Task: estimate the r2SCAN+U result for orthorhombic Al1 O5 Ti2 [Cmcm, No. 63].
Answer: distance between the nearest aluminum and oxygen atoms 1.83 Å and distance between the nearest titanium and oxygen atoms 1.89 Å

Task: estimate the DFT (r2SCAN) result for hexagonal Cu1 Ga2 Mg5 [P63/mmc, No. 194].
Answer: distance between the nearest copper and gallium atoms 2.42 Å, distance between the nearest magnesium and copper atoms 2.64 Å and distance between the nearest magnesium and gallium atoms 2.77 Å

Task: estimate the DFT (r2SCAN) result for monoclinic C1 N2 O3 Ti6 [C2/m, No. 12].
Answer: distance between the nearest titanium and carbon atoms 2.06 Å, distance between the nearest titanium and nitrogen atoms 2.06 Å and distance between the nearest titanium and oxygen atoms 2.21 Å

Q: What does DFT (r2SCAN) give for tetragonal Ti3 Zn4 Zr1 [P4/mmm, No. 123]?
A: The distance between the nearest titanium and zinc atoms is 2.70 Å and the distance between the nearest zirconium and zinc atoms is 2.81 Å.